rhombohedral AsISr2 (space group R-3m), (11-20)-oriented surface, 9.1 Å slab | HSE06 | mean NN distance 3.089 Å | film thickness measured between the outermost atomic centers 6.878 Å | shortest nearest-neighbor distance 2.965 Å